First-principles data

- Pb4Sb2S5Te2 in R-3m: vdW-DF-cx (remark: doubtful: it includes the strain energy of another functional's geometry) formation energy per atom -0.48 eV per atom